First-principles data

Within harmonic transition-state theory on RPBE//rev-vdW-DF2, Mo(CO)6* → Mo(CO)5* + CO* on silicon-terminated tetragonal MoSi2(112) with 4.8 preadsorbed I/nm² (1.65 nm² surface supercell) (remark: may be too fast, as any rise to the separated fragments isn't counted) is found to have a log10 of the reactive sticking probability at 300 °C, assuming no blocking by the layer of -24.2.
the reaction chd* → cyclo[CH2CHCHCHCHCH]* + H* on Ru(0001) precovered with 2.9 CH2CHCH2 per nm² (1.02 nm² cell, chd: 1,3-cyclohexadiene) was studied in harmonic transition-state theory on RPBE//rev-vdW-DF2 (remark: any barrier to entering the layer is left out; may be too fast, as any rise to the separated fragments isn't counted), where its log10 of the reactive sticking probability at 300 °C, assuming no blocking by the layer equals -13.7.
the reaction CH3CH2I* → CH2CH2I* + H* on Mo(110) precovered with 10.7 F per nm² (1.12 nm² cell) was studied in harmonic transition-state theory on rev-vdW-DF2 (remark: this method missed its lab check on clean surfaces' barriers; the layer has a lower arrangement that the search missed; the barrier may be too high, as the path starts above the reactants' lowest state; the layer rearranges into a higher form than its reference, and a lower one may exist; any barrier to entering the layer is left out), where its log10 of the reactive sticking probability at 300 °C, assuming no blocking by the layer equals -3.3.
Within harmonic transition-state theory on RPBE//rev-vdW-DF2, the reaction MoCl5* → MoCl4* + Cl* on Si-terminated Mo3Si(110) precovered with 7.4 Cl per nm² (1.35 nm² cell) (remark: the layer rearranges into a higher form than its reference, and a lower one may exist; may be too fast, as any rise to the separated fragments isn't counted) is found to have a log10 of the reactive sticking probability at 300 °C, assuming no blocking by the layer of -37.2.
the splitting of surface-bound CH3CH2I into surface-bound C2H5 and I on the iridium (111) surface already carrying 1.9 cyclopentadienyl ligands per square nanometer (1.61 nm² surface supercell) was studied in harmonic transition-state theory on rev-vdW-DF2 (remark: this method missed its lab check on clean surfaces' barriers; the layer has a lower arrangement that the search missed; any barrier to entering the layer is left out; further bonds break past the saddle), where its log10 of the reactive sticking probability at 300 °C, assuming no blocking by the layer equals 0.0.
Within harmonic transition-state theory on rev-vdW-DF2, the reaction SiHCl3* → SiCl3* + H* on Co/Si-terminated CoSi(100) precovered with 3.4 CO per nm² (1.17 nm² cell) (remark: this method missed its lab check on clean surfaces' barriers; an earlier saddle may be higher; may be too fast, as any rise to the separated fragments isn't counted) is found to have a log10 of the reactive sticking probability at 300 °C, assuming no blocking by the layer of 0.0.
Within harmonic transition-state theory on RPBE//rev-vdW-DF2, the splitting of surface-bound SiH2I2 into surface-bound SiHI2 and one hydrogen adatom on the Si termination of C54-TiSi2(111) precovered with CH3 at an areal density of 10.3 nm⁻² (1.36 nm² surface supercell) (remark: the layer has a lower arrangement that the search missed; the surface itself rearranges; counts from the reactant's rearranged layer; may include a further rebuilding of the surface; the barrier may be too low, as DFT didn't follow the whole path) is found to have a log10 of the reactive sticking probability at 300 °C, assuming no blocking by the layer of -23.0.
the surface reaction RhCl(PF3)2_ads → Rh(PF3)2_ads + Cl_ads on single-crystal Rh(100) was studied in harmonic transition-state theory on optB88-vdW//rev-vdW-DF2 (remark: the same calculation in rev-vdW-DF2 missed its lab check on barriers; it probably has a faster way to split), where its log10 of the reaction probability per gas-surface collision at 300 °C equals 0.0.
the reaction Al(CH3)2Cl* → Al(CH3)2* + Cl* on Al-terminated RuAl(100) precovered with 13.0 F per nm² (1.07 nm² cell) was studied in harmonic transition-state theory on rev-vdW-DF2 (remark: this method missed its lab check on clean surfaces' barriers; the layer rearranges into a higher form than its reference, and a lower one may exist; any barrier to entering the layer is left out; may be too fast, as any rise to the separated fragments isn't counted), where its log10 of the reactive sticking probability at 300 °C, assuming no blocking by the layer equals 0.0.
Within harmonic transition-state theory on rev-vdW-DF2, the reaction SiHCl3* → SiHCl2* + Cl* on Ru/Si-terminated CsCl-type RuSi(110) with 16.5 Ru per nm² preadsorbed (0.97 nm² surface supercell) (remark: this method missed its lab check on clean surfaces' barriers; the program warned about an electronic state; the saddle is mainly another motion than the bond's breaking; further bonds break past the saddle) is found to have a log10 of the reaction probability per gas-surface collision at 300 °C of 0.0.
the reaction Ni(iPr-dad)2* → Ni(CH3CH(CH3)NCHCHNC(CH3)CH3)(iPr-dad)* + H* on Ni/Si-terminated NiSi(111) precovered with 1.3 N(CH3)2 per nm² (1.54 nm² cell, iPr-dad: 1,4-diisopropyl-1,4-diazabutadiene) was studied in harmonic transition-state theory on rev-vdW-DF2 (remark: this method missed its lab check on clean surfaces' barriers; any barrier to entering the layer is left out; may be too fast, as any rise to the separated fragments isn't counted), where its log10 of the reactive sticking probability at 300 °C, assuming no blocking by the layer equals 0.0.
the reaction Ni(Me-amd)2* → Ni(Me-amd)* + Me-amd* on Al/Ni-terminated NiAl(110) precovered with 7.3 CH3 per nm² (1.64 nm² cell, Me-amd: N,N'-dimethylacetamidinate) was studied in harmonic transition-state theory on optB88-vdW//rev-vdW-DF2 (remark: the same calculation in rev-vdW-DF2 missed its lab check on clean surfaces' barriers; any barrier to entering the layer is left out; may be too fast, as any rise to the separated fragments isn't counted), where its log10 of the reactive sticking probability at 300 °C, assuming no blocking by the layer equals -1.6.
Within harmonic transition-state theory on rev-vdW-DF2, the reaction AlH3(N(CH3)3)* → AlH3* + N(CH3)3* on Al-terminated Al3Ti(110) precovered with 15.0 F per nm² (1.4 nm² cell) (remark: this method missed its lab check on clean surfaces' barriers; the surface itself rearranges; counts from the reactant's rearranged layer; may include a further rebuilding of the surface; may be too fast, as any rise to the separated fragments isn't counted) is found to have a log10 of the reactive sticking probability at 300 °C, assuming no blocking by the layer of -10.4.
the elementary reaction Al(CH3)3* → Al(CH3)2* + CH3* on the Al-terminated (001) surface of θ-phase CuAl2 with iodine preadsorbed at 6.8 atoms/nm² (1.46 nm² surface supercell) was studied in harmonic transition-state theory on rev-vdW-DF2 (remark: this method missed its lab check on clean surfaces' barriers; the surface itself rearranges; the layer rearranges into a higher form than its reference, and a lower one may exist; any barrier to entering the layer is left out; only an estimate, as no saddle converged), where its log10 of the reactive sticking probability at 300 °C, assuming no blocking by the layer equals -8.7.
Si3H8* dissociation to SiH3SiH2SiH2* + H* on the (111) face of Si-terminated CoSi2 carrying 6.3 CH2CHCH2 per nm² (1.12 nm² surface supercell) was studied in harmonic transition-state theory on r²SCAN+rVV10//rev-vdW-DF2 (remark: the same calculation in rev-vdW-DF2 missed its lab check on clean surfaces' barriers; the barrier may be too high, as the path starts above the reactants' lowest state; the surface itself rearranges; the layer rearranges into a higher form than its reference, and a lower one may exist; the search may have missed a lower arrangement of the layer; a lower path may have been missed; only an estimate, as no saddle converged), where its log10 of the reactive sticking probability at 300 °C, assuming no blocking by the layer equals -15.0.
the reaction SiH4* → SiH3* + H* on Si-terminated NbSi2(10-12) precovered with 3.9 N(CH3)2 per nm² (1.53 nm² cell) was studied in harmonic transition-state theory on RPBE//rev-vdW-DF2 (remark: the layer rearranges into a higher form than its reference, and a lower one may exist; any barrier to entering the layer is left out), where its log10 of the reactive sticking probability at 300 °C, assuming no blocking by the layer equals -8.7.